Compound, Space group, Theory, C44 [GPa], C55 [GPa], C66 [GPa]
SrNiIn4, No. 63, r2SCAN, 29.6, 43.0, 33.7